rVV10 run on AgCu2Sn4 (R-3m) (remark: doubtful) finished: average DOS within approximately ±0.2 eV of the Fermi level = 0.432 states/eV per atom